DFT results

AgCuNi$_4$Sn$_2$ [R$\bar{3}$m]
functional: LDA
near-Fermi-level density of states (DOS, window half-width ≈ 0.4 eV): 0.515 states/eV per atom

NbRu$_4$TaTi$_2$ [P4/mmm]
functional: RPBE
near-Fermi-level density of states (DOS, window half-width ≈ 0.4 eV): 0.828 states/eV per atom